DFT results

At the r²SCAN+U level, Y3MoO6 (space group R-3) (at 600 K) shows a frequency below which heat is carried (50%) of 67 cm-1 and a frequency below which heat is carried (90%) of 167 cm-1.

According to HSE06 + SOC, n-type conduction in K$_{3}$SiTe$_{3}$ (space group C2/m, no. 12) has a Seebeck coefficient at 300 K (doping 1e+18 per cm³) of -483 μV/K, a Seebeck coefficient at 300 K (doping 1e+19 per cm³) of -288 μV/K, a Seebeck coefficient at 300 K (doping 1e+20 per cm³) of -120 μV/K and a Seebeck coefficient at 300 K (doping 1e+21 per cm³) of -28 μV/K.